Calculated properties

1. guanajuatite (Bi2Se3), applied [010]–[001] shear of +2.25%: GGA-PBEsol (remark: doubtful) hole effective mass (harmonic mean over directions) 0.313 m_0 [expt.: unstrained Bi2Se3 (R-3m): hole mass 0.12 m_e]
2. Rb3NbO4 (I-42m), +4.5% (100) biaxial strain, out-of-plane dimension fixed: r²SCAN (remark: doubtful) hole effective mass (harmonic mean over directions) 4.845 m_0
3. MgAlNO (Pmc21): LDA hole effective mass (harmonic mean over directions) 1.394 m_0
4. NaCdAsO4 (I-4): LDA hole effective mass (harmonic mean over directions) 5.521 m_0
5. SiSe2 (Ibam), +1.5% [100] uniaxial strain: r²SCAN+D3(BJ) (remark: doubtful: it relaxed to a cell whose proportions differ from the given one's by over 8%) hole effective mass (harmonic mean over directions) 1.320 m_0, E(ε) − E(0) 0.091 meV/atom, applied uniaxial stress (σ > 0 for tension) 0.083 GPa
6. NO2 (P-1), external pressure of 3 GPa: rVV10 (remark: doubtful) hole effective mass (harmonic mean over directions) 0.981 m_0
7. MgZn6Se5Te2 (R3m), -0.8% equibiaxial strain in (0001): r²SCAN hole effective mass (harmonic mean over directions) 0.386 m_0, E(ε) − E(0) 1.229 meV/atom, average in-plane stress (σ_xx + σ_yy)/2 (tensile > 0) -0.932 GPa
8. Bi2Ge2O7 (Fd-3m): GGA-PBEsol (remark: doubtful) hole effective mass (harmonic mean over directions) 2.676 m_0
9. C12H12N2Te2 (P-1), external pressure of 8 GPa: r²SCAN+D3(BJ) hole effective mass (harmonic mean over directions) 0.734 m_0
10. Al2Se5 (C2/m), external pressure of 4.5 GPa: LDA hole effective mass (harmonic mean over directions) 0.766 m_0
11. Mg2SiO4 (P-3m1): GGA-PBEsol hole effective mass (harmonic mean over directions) 3.231 m_0
12. C4H7BrINTe2 (Cc), +1% [001] uniaxial strain: r²SCAN+SOC hole effective mass (harmonic mean over directions) 2.459 m_0
13. P2Te2S (R-3m): r²SCAN+D3(BJ) hole effective mass (harmonic mean over directions) 0.249 m_0
14. NbZrTi2O8 (P422): r²SCAN (remark: doubtful: the gap is so narrow that the bands may be inverted) hole effective mass (harmonic mean over directions) 4.314 m_0
15. BaGe2O5 (C2/m): r²SCAN hole effective mass (harmonic mean over directions) 4.402 m_0
16. Ag3NbSe2Te2 (Fmm2): HISS (remark: doubtful) hole effective mass (harmonic mean over directions) 0.516 m_0